Calculations on atomic N adsorbed on amorphous SiO2 with 2.1 OSiMe3 and 2.1 OH per nm² (coverage 0.69 per nm²) with r2SCAN+rVV10 (remark: distant slab atoms move, so it may depend on the cell's size; one small patch, and a learned potential made the glass; the surface is metastable, as it has a lower form; at best metastable, as a reacted form is lower in r2SCAN+rVV10; a bond of the surface opens) yield a shortest bond length between an N atom of the adsorbate and an Si atom of the surface of 1.77 Å, a shortest bond length between an N atom of the adsorbate and an O atom of the surface of 1.37 Å and a shortest H···N hydrogen-bond distance (surface O-H donor) of 1.76 Å.
Calculations on a defect pair of a gallium-on-zinc antisite defect and an oxygen monovacancy (Ga$_\text{Zn}$–V$_\text{O}$) in IGZO [P2/m, No. 10] (cation-ordered model, O sublattice site surrounded by 2 Ga + 2 Zn at 1.99 Å on average, spin moment 1 μB at charge +2 and 0 μB at charge +1, higher-energy local minimum at charge +2) with DD-r2SCAN (remark: one charge is never the lowest (negative U); the pair isn't bound at some charges) yield a mass-weighted structural difference ΔQ = (Σ m$_i$ ΔR_i²)^½ between charge states +2 and +1 of 4.93 amu^½ Å and a largest shift in atomic position between the relaxed +2 and +1 charge states of 0.30 Å.
Calculations on an O atom (in C6H15O3Si; bonded to C and Si, and to Hf of the surface; one of 2 alike) of the adsorbed product of the step O-H* + Si(OEt)4 → O-Si(OEt)3* + EtOH on ($\bar{1}$11)-oriented monoclinic HfO$_2$ after surface hydroxylation (2.3 × 10¹⁴ terminal and 2.3 × 10¹⁴ bridging OH groups/cm²) (surface coverage 0.76 nm⁻²) with HSE06 ΔSCF on r2SCAN+rVV10 geometries (remark: not checked against measurements; the product may have lower forms) yield an O 1s core-electron binding energy shift (ΔCEBE) relative to O bonded to C and Si in the free TEOS molecule of -0.34 eV.
Calculations on P21/c ZrO$_2$ with 6.25% of the cations replaced by Ti (coherent with the (111) plane of the polar phase at 0% biaxial strain, in its own most stable orientation, one SQS supercell (Zr$_{30}$Ti$_2$O$_{64}$)) with DFT-r2SCAN (remark: not checked against measurements; the monoclinic phase is strongly distorted) yield a shortest pseudocubic lattice parameter of 5.088 Å, an intermediate pseudocubic lattice parameter of 5.189 Å and a length of the longest pseudocubic cell edge of 5.422 Å.
With r2SCAN+rVV10, we obtain for a C atom (in C8H10O2Ru; bonded to 3 C and Ru; one of 2 alike) of the adsorbed product of the step Ru(dmbd)(CO)3 → Ru(dmbd)(CO)2* + CO* (dmbd = 2,3-dimethylbutadiene) on Ru(0001), with a quarter layer of O in hcp hollows (2×2) (coverage 0.99 per nm²) (remark: the product may have lower forms) a minimum C–C bond length of 1.42 Å, a longest C–C bond length of 1.50 Å, a bonded C–Ru distance of 2.21 Å and a vertical position with respect to the top non-H surface atom prior to adsorption of 3.3 Å.
Calculations on polar o-ZrO$_2$ with 3.12% of the cations replaced by Ca and 1.56% of the O sites left vacant as compensation ((001) film, 0% biaxial strain, Zr$_{31}$CaO$_{63}$ SQS cell, homogeneous polarization switching with polar and spacer layers interchanged) with DFT (LDA) (remark: the same calculation in r2SCAN+rVV10 missed its lab check; real films switch at far lower fields) yield a theoretical intrinsic coercivity from the steepest slope of the polarization-reversal path, forward of 7.5 MV/cm and a theoretical intrinsic coercivity from the steepest slope of the polarization-reversal path, backward of 6.7 MV/cm.
With r2SCAN+rVV10//rev-vdW-DF2, we obtain for SiBr$_3$N(CH$_3$)$_2$ adsorbed on the Si-terminated (10$\bar{1}$1) surface of hexagonal MoSi$_2$ (remark: the same calculation in rev-vdW-DF2 missed its lab check) an E$_{ads}$ (negative if bound) of -0.75 eV and a formation energy referenced to gas-phase CH$_4$, NH$_3$, SiH$_4$, HBr and H$_2$ of -1.60 eV.
Calculations on interstitial O in Mo [Im-3m] with DFT-r2SCAN yield a relaxation volume in a 216-site supercell of 8.9 Å3, a shortest defect–Mo distance of 1.94 Å and a net atomic charge of the O defect atom from Bader analysis of -1.29 e.
Calculations on a Nb atom (in Cl2Nb; bonded to 2 Cl, and to 3 Si of the surface) of reacted NbCl5 (split into Cl2Nb (on Si) and 3 × Cl (on Si)) on bare Si(100), with buckled dimers (p(2×2)) (coverage 0.85 per nm²) with PBEsol ΔSCF on r2SCAN+rVV10 geometries (remark: its lab check passed, but had no case like this; its calibration, in a metal, may not carry over; other products may be lower; less sure, as electrons probably drifted into a level that the hole pulls down; less sure for a transition metal in a compound) yield a Nb 3d5/2 BE (vs. E$_{vac}$ of the adsorbate-free surface, one-point calibration to experiment) of 209.23 eV.
With optB88-vdW//rev-vdW-DF2, we obtain for an adlayer of CuCp on Al-terminated θ-CuAl2(001) (1.83 nm² cell) (remark: not checked against measurements; the surface itself rearranges) an average formation energy per adsorbate with respect to solid Cu, CH$_4$ gas and H$_2$ gas, 3.8 adsorbates/nm² of 5.46 eV, an average formation energy per adsorbate with respect to solid Cu, CH$_4$ gas and H$_2$ gas, 4.4 adsorbates/nm² of 5.57 eV, an average formation energy per adsorbate with respect to solid Cu, CH$_4$ gas and H$_2$ gas, 4.9 adsorbates/nm² of 5.73 eV and an average formation energy per adsorbate with respect to solid Cu, CH$_4$ gas and H$_2$ gas, 5.5 adsorbates/nm² of 5.87 eV.
Calculations on a defect pair of a fluorine substitutional on oxygen and an aluminum monovacancy (F$_\text{O}$–V$_\text{Al}$) in corundum (aluminum oxide) (charge 0, spin 1, about C1 symmetry, nucleus: F with 3 Al at 1.85 to 2.06 Å, part of the defect, 3.1 Å from the atom with the most spin) with DFT-HSE06 yield an atomic spin population (Voronoi partitioning) of 0.003 electrons and a p-orbital spin population in the atom's PAW sphere of 0.002 electrons.
With PBEsol on HSE06 geometries, we obtain for a platinum substitutional on silicon (Pt$_\text{Si}$) in β-silicon nitride (charge -3, spin 1/2, about C1 symmetry, nucleus: Pt with 4 N at 2.00 to 2.28 Å and 1 Si at 2.30 Å, part of the defect and with the most spin) (remark: transition-metal guests' couplings missed their lab check; the orbital term is left out, and may be large) a ¹⁹⁵Pt dipolar hyperfine constant A$_{dip}$ (A$_∥$ = A$_{iso}$ + 2A_dip) of 255 MHz.
Calculations on Cu on Si's site at the Si core of the basal 30° Shockley partial in SiC [P63mc] (4H polytype, Burgers vector 1/3⟨1-100⟩, line along ⟨11-20⟩, glide plane (0001), core structure: glide set, with its core atoms paired along the line, one defect per 12.3 Å of line) with dielectric-dependent r2SCAN hybrid on r2SCAN geometries (remark: the same calculation in r2SCAN missed its lab check in Si) yield a binding energy to the dislocation (positive = attractive) for a mid-gap Fermi level, charge state 0 at the core and -1 in the bulk of 2.26 eV.
With HSE06 on r2SCAN geometries, we obtain for a Zn atom (neighbours O at 1.92, 1.99 and 2.06 Å; nearest metal Zn at 2.99 Å; 1.9 Å from the defect) at an O vacancy (charge +1; the missing O was bonded to 4 Zn; nearest metals Zn at 1.8 Å, Zn at 1.9 Å, Zn at 2.0 Å, Zn at 2.5 Å and Zn at 3.2 Å) in amorphous In-Zn-O with In:Zn = 1:5 (remark: a learned potential made the glass; this form is never the stable one in HSE06) an integrated s spin density within the atom's PAW sphere of 0.030 electrons, a p-orbital spin population in the atom's PAW sphere of 0.036 electrons and a net spin of d character in the atom's projector augmented-wave sphere of 0.009 electrons.
With r2SCAN+rVV10, we obtain for an antiparallel bilayer of MoSe2 in AbA CbC stacking (stacking sequence read from the bottom up, capital letters denote anions) (remark: not checked against measurements) a calculated VBM–CBM gap of 1.41 eV.